Within r²SCAN, Zr₃GeAs₂ in Immm, no. 71 is found to have a states at the Fermi level per eV per atom of its element (Zr 4d) of 0.73, a states at the Fermi level per eV per atom of its element (Ge 4s) of 0.009, a states at the Fermi level per eV per atom of its element (Ge 4p) of 0.15, a states at the Fermi level per eV per atom of its element (As 4s) of 0.009 and a states at the Fermi level per eV per atom of its element (As 4p) of 0.13.
PdPtZn in Cmmm was studied in r²SCAN, where its states at the Fermi level per eV per atom of its element (Pd 4d) equals 0.40, its states at the Fermi level per eV per atom of its element (Pt 5d) equals 0.46 and its states at the Fermi level per eV per atom of its element (Zn 3d) equals 0.010.